Calculated properties

GaP (F-43m), Cu on Ga's site at the Ga core of the 30° Shockley partial, Burgers vector 1/6⟨112⟩, line along ⟨110⟩, glide plane (111), core structure: glide set, with its core atoms paired along the line, one defect per 15.4 Å of line; r²SCAN; shortest interatomic distance from Cu in the bulk crystal (charge state -2) 2.26 angstrom; Löwdin charge of Cu in the bulk, charge state -2 0.78 e